| Formula | Space group | Functional | Result |
|---|---|---|---|
| Nb-Pd-Al compound NbPd₅Al | P4/mmm | r2SCAN | net magnetization 0.05 μ_B/atom |
| Mn-Au compound MnAu₄ | Immm | r2SCAN | reflectance at a wavelength of 450 nm 51 %; reflectance at a wavelength of 550 nm 50 %; reflectance at a wavelength of 633 nm 54 %; reflectance at a wavelength of 650 nm 56 % |